Computed values

Within r2SCAN+D3(BJ), NbLaSr2O6 (I4/m) (remark: doubtful) is found to have a hole mass (harmonic mean over directions) of 2.373 m_e. Within LDA, AuPt5 (Cmmm) is found to have a density of states within about 0.2 eV of the Fermi level of 1.436 states/eV per atom. Within LAK, Pt2ZrS5Se (P3m1) (using the TiPt2S5Se cell parameters) is found to have a calculated smallest direct gap of 1.351 eV. Al3Hg3S3IBr2 (P31m) was studied in LDA (remark: doubtful: it includes the strain energy of another functional's geometry), where its formation energy equals -0.80 eV per atom. PdHfSi (Pnma) was studied in HSE12, where its calculated band gap equals 0.00 eV. Within r2SCAN, ordered CaZnSi0.5Ge0.5 (P-6m2) is found to have a density of states within about 0.2 eV of the Fermi level of 0.199 states/eV per atom, a shear modulus (Hill average) of 47.06 GPa, a Young's modulus (Hill average) of 111.5 GPa, an elastic constant C11 of 162.9 GPa, an elastic constant C12 of 29.79 GPa and an elastic constant C13 of 28.77 GPa. Within LDA, GaIn2Sc2La (I4/mmm) (remark: doubtful: it includes the strain energy of another functional's geometry) is found to have an energy of mixing from LaSc2In3 and LaSc2Ga3 in the P4/mmm structure of 22.28 meV/atom. AgSr4As (P2/m) was studied in HSE06+D3(BJ) (remark: without LO-TO splitting), where its highest zone-center phonon equals 156 cm⁻¹. TaGe2 (tantalum digermanide) (P6222) (strained +1.5% in shear between [0001] and [1-100]) was studied in r2SCAN, where its mean distance to the nearest neighbour equals 2.656 Å, its shortest distance from Ta to its first shell of neighbours equals 2.664 Å and its longest distance from Ta to its first shell of neighbours equals 2.895 Å. Ba3Fe2S6 (I4/mmm) was studied in r2SCAN (remark: not the ground state), where its density equals 4.242 g/cm³, its mean distance to the nearest neighbour equals 2.574 Å, its lattice constant a equals 4.732 Å, its lattice constant c equals 25.04 Å and its mean distance from the Fe site to its 5 nearest neighbours equals 2.393 Å. Within LDA, In2CuAsTe2 (I-4m2) is found to have a calculated band gap of 0.00 eV. Within r2SCAN+rVV10, Ir4LuLaB4N2 (Cmmm) (remark: doubtful: it includes the strain energy of another functional's geometry) is found to have an energy of mixing from LaIr2B2N and LuIr2B2N in the I4/mmm structure of 6.937 meV/atom. Cd4RbP2As (R-3m) (under biaxial strain of +1.5% in the (0001) plane) was studied in PBEsol, where its volume equals 25.6 Å³ per atom. Within PBEsol, Lu3LaO6 (Pmn21) (under biaxial strain of -1% in the (100) plane) is found to have an energy relative to the unstrained cell of 2.201 meV/atom and a mean in-plane stress, positive in tension of -2.789 GPa. Within optB88-vdW, Ti6CSb (R-3) is found to have a calculated band gap of 0.00 eV. Within PBEsol, AuLi2H5 (I4mm) is found to have a formation energy of -0.17 eV per atom. Within r2SCAN+D3(BJ), ordered TiMoS2.5Te1.5 (P3m1) (uniaxial strain ∥ [1-100]: +2.25%, transverse dimensions constant) is found to have a density of states within about 0.4 eV of the Fermi level of 0.377 states/eV per atom, an energy relative to the unstrained cell of 3.742 meV/atom and a uniaxial stress, positive in tension of 2.743 GPa. Within LDA, PbInScI6 (P312) is found to have a hole mass (harmonic mean over directions) of 1.303 m_e, a shear modulus (Hill average) of 5.53 GPa, a Young's modulus (Hill average) of 15.21 GPa, an elastic constant C11 of 31.54 GPa and an elastic constant C12 of 21.89 GPa. Within HISS+SOC, Sr2LaYAg2Se6 (Cm) (on the lattice of Sr2YLuAg2Se6) is found to have a calculated band gap of 1.58 eV. W2Si (P-3m1) was studied in r2SCAN, where its volume equals 14.8 Å³ per atom. Within HSE06, Zn2LaBaGe2 (P-3m1) (using the BaLaZn2Si2 cell parameters) is found to have a density of states within about 0.2 eV of the Fermi level of 0.435 states/eV per atom. Within PBEsol, Au2Pt (C2/m) (uniaxial [100] strain of -2.4%) is found to have a lowest optical phonon at the zone centre (negative if imaginary) of 77.03 cm⁻¹. Within PBEsol, KBiTe2 (R3m) is found to have a lowest optical phonon at the zone centre (negative if imaginary) of 67.18 cm⁻¹, a mean lattice thermal conductivity at 300 K of 1.416 W/(m K), a lattice thermal conductivity across the c axis at 300 K of 1.573 W/(m K) and a mean lattice thermal conductivity at 300 K with a single isotope of each element of 1.426 W/(m K). AlCu3 (Cmmm) (on the lattice of NiCu3) was studied in PBEsol, where its density of states within about 0.2 eV of the Fermi level equals 0.286 states/eV per atom, its mean Fermi velocity equals 8.603 10⁵ m/s, its Drude plasma energy (mean over directions) equals 8.086 eV and its resistivity times mean free path, ρλ (mean over directions) equals 7.676 10⁻¹⁶ Ω m².